Computed values

| formula | system | theory | remark | result |
|---|---|---|---|---|
| wurtzite AlN with Lu on 33.3% of the cation sites | stress-free, one quasi-random Al32Lu16N48 cell, uniform polarization reversal through the layered hexagonal structure | r2SCAN+rVV10 | - | cell volume per cation at the saddle point 23.32 Å3; c/a ratio at the transition state 1.277; theoretical electronic band gap (at the transition state) 1.89 eV |
| tetragonal (P42/nmc) HfO2 doped with 6.25 at.% Ti (cation basis) | coherent with the (001) plane of the polar phase at -3% biaxial strain, in its own most stable orientation, one SQS supercell (Hf30Ti2O64) | r2SCAN+rVV10 | the tetragonal cell is distorted, and is tetragonal only on average | volume per cation site 32.38 Å3; σin-plane, mean (+ tensile, − compressive) -11.1 GPa |
| polar orthorhombic (Pca21) ZrO2 with Sr on 6.25% of the cation sites and compensating vacancies on 3.12% of the O sites, with the dopants filling adjacent cation planes in turn, normal to the polar phase's b axis | stress-free, Zr30Sr2O62 cell | r2SCAN+rVV10 | - | volume per cation site 34.40 Å3; average polar anion displacement relative to the fluorite structure 0.273 Å |
| polar orthorhombic HfO2 (space group 29) with cation-site Mg at 6.25% and compensating O vacancies on 3.12% of the O sublattice | (001) film, +2% epitaxial strain, one Hf30Mg2O62 SQS supercell | r2SCAN+rVV10 | - | volume per cation site 34.02 Å3; average polar anion displacement relative to the fluorite structure 0.234 Å; σin-plane, mean (+ tensile, − compressive) 8.3 GPa |
| aluminum-doped wurtzite Ga0.75Sc0.25N (50% of cation sites) | 0 GPa, Al24Sc12Ga12N48 quasirandom supercell, single configuration | r2SCAN+rVV10 | - | volume per cation site 22.96 Å3; ratio of lattice constants c/a 1.565; average internal structural parameter u 0.3883 |
| polar orthorhombic (Pca21) ZrO2 with Sr on 3.12% of the cation sites and compensating vacancies on 1.56% of the O sites | (111) film at +2% biaxial strain, one quasi-random Zr31SrO63 cell | r2SCAN+rVV10 | - | volume per cation site 34.91 Å3; average polar anion displacement relative to the fluorite structure 0.257 Å; σin-plane, mean (+ tensile, − compressive) 5.8 GPa |
| yttrium-doped wurtzite Al0.67Sc0.33N (8.33% of cation sites) | (0001) film, -1% epitaxial strain, one Al28Sc16Y4N48 SQS supercell | r2SCAN+rVV10 | - | volume per cation site 23.90 Å3; ratio of lattice constants c/a 1.545; average internal structural parameter u 0.3939; σin-plane, mean (+ tensile, − compressive) -2.6 GPa |
| cubic zinc-blende Al0.67Sc0.33N with 12.5% of the cations substituted by Gd | 0 GPa, Al26Sc16Gd6N48 quasirandom supercell, single configuration | r2SCAN+rVV10 | - | volume per cation site 25.04 Å3 |
| noncentrosymmetric orthorhombic Pca2₁ polymorph of Hf0.5Zr0.5O2 | (001) film, -2% biaxial strain, one Hf16Zr16O64 SQS, lowest-barrier unconstrained switching path found, 32 f.u. | r2SCAN+rVV10 | - | cell volume per cation at the saddle point 32.70 Å3; theoretical electronic band gap (at the transition state) 4.60 eV |
| layered hexagonal (held flat) Al0.75Sc0.25N with Ga on 16.7% of the cation sites | clamped to the wurtzite phase's (0001) plane at +1% biaxial strain, one quasi-random Al28Sc12Ga8N48 cell | r2SCAN+rVV10 | - | volume per cation site 20.74 Å3; ratio of lattice constants c/a 1.383; σin-plane, mean (+ tensile, − compressive) -20.6 GPa |
| polar orthorhombic (Pca2_1) ZrO2, Al on 3.12% of cation sites, Y on 3.12% of cation sites, compensating O vacancies on 1.56% of O sites | 0 GPa, Zr30AlYO63 quasirandom supercell, single configuration | r2SCAN+rVV10 | - | volume per cation site 34.09 Å3; average polar anion displacement relative to the fluorite structure 0.250 Å |
| zinc blende AlN with Zn on 33.3% of the cation sites and V on 16.7% of the cation sites | stress-free, one quasi-random Al24Zn16V8N48 cell | r2SCAN+rVV10 | - | volume per cation site 21.96 Å3 |
| Zn and Si co-doped wurtzite AlN (16.7% and 16.7% of cation sites, respectively) | 0 GPa, one Al32Zn8Si8N48 quasirandom supercell, spatially uniform +P to −P switching through P6_3/mmc | r2SCAN+rVV10 | - | cell volume per cation at the saddle point 19.60 Å3; c/a ratio at the transition state 1.283; theoretical electronic band gap (at the transition state) 2.65 eV |
| Sn-doped polar orthorhombic (Pca2_1) HfO2 with Sn on 3.12% of the cation sites and uncompensated vacancies on 1.56% of the O sites | stress-free, one Hf31SnO63 SQS, most favourable unconstrained ferroelectric reversal path identified in a cell of 32 f.u. | r2SCAN+rVV10 | the saddle is unconfirmed | cell volume per cation at the saddle point 32.86 Å3; theoretical electronic band gap (at the transition state) 3.19 eV |
| antipolar o-HfO2 (Pbca) containing 6.25% Y and 6.25% Sc on a cation basis plus compensating V_O on 3.12% of the O sublattice | 0 GPa, Hf28Y2Sc2O62 quasirandom supercell, single configuration | r2SCAN+rVV10 | - | volume per cation site 33.38 Å3 |
| polar orthorhombic (Pca21) Hf0.5Zr0.5O2 with W on 6.25% of the cation sites and compensating vacancies on 3.12% of the cation sites | stress-free, one quasi-random Zr15Hf14W2O64 cell, lowest unconstrained path found for polarization reversal in 32 formula units | r2SCAN+rVV10 | - | cell volume per cation at the saddle point 33.37 Å3; theoretical electronic band gap (at the transition state) 3.26 eV |
| polar orthorhombic HfO2 (space group 29) with cation-site Sc at 6.25% and compensating O vacancies on 1.56% of the O sublattice | (111) film, +2% epitaxial strain, one Hf30Sc2O63 SQS supercell | r2SCAN+rVV10 | - | volume per cation site 33.89 Å3; average polar anion displacement relative to the fluorite structure 0.251 Å; σin-plane, mean (+ tensile, − compressive) 6.7 GPa |
| indium-doped wurtzite GaN (25% of cation sites) | 0 GPa, Ga36In12N48 quasirandom supercell, single configuration | r2SCAN+rVV10 | - | volume per cation site 24.49 Å3; ratio of lattice constants c/a 1.623; average internal structural parameter u 0.3777 |
| wurtzite Al0.75Sc0.25N with hafnium substituted on 6.25% of cation sites and a compensating cation-vacancy concentration of 2.08% of cation sites | stress-free, one Al32Sc12Hf3N48 SQS, most favourable unconstrained ferroelectric reversal path identified in a cell of 48 f.u. | r2SCAN+rVV10 | - | cell volume per cation at the saddle point 22.85 Å3; c/a ratio at the transition state 1.457; theoretical electronic band gap (at the transition state) 2.78 eV |
| polar orthorhombic ZrO2 (space group 29) with cation-site Mg at 3.12% and compensating O vacancies on 1.56% of the O sublattice | uniform switching through the tetragonal structure, (001) film, ε_biax = -2%, one quasirandom Zr31MgO63 cell | r2SCAN+rVV10 | - | cell volume per cation at the saddle point 32.94 Å3; theoretical electronic band gap (at the transition state) 4.28 eV |
| lutetium-doped wurtzite GaN (8.33% of cation sites) | (0001) film, -2% biaxial strain, one Ga44Lu4N48 SQS, lowest-barrier unconstrained switching path found, 48 f.u. | r2SCAN+rVV10 | - | cell volume per cation at the saddle point 23.27 Å3; c/a ratio at the transition state 1.709; theoretical electronic band gap (at the transition state) 2.40 eV |
| Mg and Mo co-doped wurtzite GaN (6.25% and 2.08% of cation sites, respectively) | 0 GPa, Ga44Mg3MoN48 quasirandom supercell, single configuration | r2SCAN+rVV10 | - | volume per cation site 22.91 Å3; ratio of lattice constants c/a 1.623; average internal structural parameter u 0.3778 |
| tetragonal (P42/nmc) ZrO2 co-doped with 6.25 at.% La and 6.25 at.% Ta (cation basis) | coherent with the (001) plane of the polar phase at -2% biaxial strain, in its own most stable orientation, one SQS supercell (Zr28La2Ta2O64) | r2SCAN+rVV10 | - | volume per cation site 33.92 Å3; σin-plane, mean (+ tensile, − compressive) -3.4 GPa |
| rs-AlN with 50 cation% Sc | 0 GPa, Al24Sc24N48 quasirandom supercell, single configuration | r2SCAN+rVV10 | - | volume per cation site 19.75 Å3 |
| HfO2, tetragonal, S.G. P42/nmc | epitaxially strained to the (101) plane of the polar phase at 0% biaxial strain, in its own lowest-energy orientation | r2SCAN+rVV10 | - | volume per cation site 32.88 Å3; σin-plane, mean (+ tensile, − compressive) -1.1 GPa |
| polar orthorhombic HfO2 (space group 29) with cation-site Sr at 3.12% and compensating O vacancies on 1.56% of the O sublattice | (111) film, +2% epitaxial strain, one Hf31SrO63 SQS supercell | r2SCAN+rVV10 | - | volume per cation site 34.13 Å3; average polar anion displacement relative to the fluorite structure 0.260 Å; σin-plane, mean (+ tensile, − compressive) 6.6 GPa |
| polar orthorhombic (Pca21) HfO2 with Ce on 37.5% of the cation sites | 0 GPa, Hf20Ce12O64 quasirandom supercell, single configuration | r2SCAN+rVV10 | the polar phase is strongly distorted | volume per cation site 36.15 Å3; average polar anion displacement relative to the fluorite structure 0.178 Å |
| tetragonal (P42/nmc) Hf0.5Zr0.5O2 with Si on 6.25% of the cation sites | clamped to the polar phase's (111) plane at -3% biaxial strain, in its own lowest orientation, one quasi-random Hf15Zr15Si2O64 cell | r2SCAN+rVV10 | the tetragonal cell is distorted, and is tetragonal only on average | volume per cation site 33.31 Å3; σin-plane, mean (+ tensile, − compressive) -2.0 GPa |
| monoclinic (P21/c) Hf0.5Zr0.5O2 with Zn on 3.12% of the cation sites and compensating vacancies on 1.56% of the O sites | clamped to the polar phase's (111) plane at 0% biaxial strain, in its own lowest orientation, one quasi-random Zr16Hf15ZnO63 cell | r2SCAN+rVV10 | the monoclinic phase is strongly distorted | volume per cation site 35.18 Å3; σin-plane, mean (+ tensile, − compressive) 3.3 GPa |
| noncentrosymmetric orthorhombic Pca2₁ polymorph of ZrO2 | -2% biaxially strained (111) film, homogeneous polarization reversal by polar/spacer layer interchange | r2SCAN+rVV10 | - | cell volume per cation at the saddle point 33.55 Å3; theoretical electronic band gap (at the transition state) 4.64 eV |
| yttrium-doped wurtzite AlN (33.3% of cation sites) | (0001) film, -2% epitaxial strain, one Al32Y16N48 SQS supercell | r2SCAN+rVV10 | - | volume per cation site 24.58 Å3; ratio of lattice constants c/a 1.610; average internal structural parameter u 0.3832; σin-plane, mean (+ tensile, − compressive) -5.2 GPa |
| yttrium-doped wurtzite GaN (33.3% of cation sites) | (0001) film, +3% epitaxial strain, one Ga32Y16N48 SQS supercell | r2SCAN+rVV10 | - | volume per cation site 27.21 Å3; ratio of lattice constants c/a 1.466; average internal structural parameter u 0.4050; σin-plane, mean (+ tensile, − compressive) 6.8 GPa |